First-principles data

Task: estimate the r2SCAN+rVV10 result for BaSr2MgO in P4/mmm.
Answer: wavelength (dip in reflectance) 580 nm and reflectance (dip in reflectance) 34 %

Q: What does DFT (r2SCAN) give for AlSr2Ge in Amm2, #38?
A: The wavelength (dip in reflectance) is 540 nm and the reflectance (dip in reflectance) is 37 %.